## orthorhombic lithium aluminum disulfide [Pmmm]
DFT (PBE) results
computed smallest valence-to-conduction band gap at the same k-point: 0.787 eV